Calculated properties

rev-vdW-DF2 predicts that one antimony atom incorporated on the silicon sublattice of ScSi at 2.1 Å below the scandium-terminated (010) face (lattice parameters c < a < b) has a height of Sb above the clean surface's top atoms of -2.18 Å, a displacement of Sb from the lattice site of 0.11 Å, a distance from Sb to the nearest Sc of 2.78 Å, a distance from Sb to the nearest Si of 2.79 Å, a Bader charge of Sb of -1.27 e and a largest displacement of a host atom of 0.27 Å.